Calculated properties

At the RPBE//rev-vdW-DF2 level, HCHO(ads) → CH2(ads) + O(ads) on Mo(110) at a Br precoverage of 6.2 nm⁻² (1.12 nm² of surface per periodic cell) (remark: any barrier to entering the layer is left out) shows an apparent activation energy relative to the gas-phase reactant of -0.36 eV.